Computed values

r2SCAN+U predicts that V10BaO15 (Cmce, #64) (remark: the magnetic order is undecided) has a maximum atomic magnetic moment μ_max of 1.75 Bohr magnetons, a magnetization of 0.00 T and an energy by which FM order is favored over the best competing order of -58 meV per magnetic atom. DFT (r2SCAN) gives Y3Pd (Pnma) a maximum atomic magnetic moment μ_max of 0.07 Bohr magnetons, a magnetization of 0.07 T and an absolute value of the spin polarization at EF of 7 %. DFT (r2SCAN) gives Ru3Pt2ZnO12 (P-42_1m, #113) a maximum atomic magnetic moment μ_max of 1.25 Bohr magnetons, a magnetization of 0.00 T and an absolute value of the spin polarization at EF of 0.00 %. r2SCAN+U gives Cu2LaO4 (C2/c, #15) (remark: the magnetic order is undecided) a maximum atomic magnetic moment μ_max of 0.63 Bohr magnetons, a magnetization of 0.14 T and an energy by which FM order is favored over the best competing order of 1 meV per magnetic atom.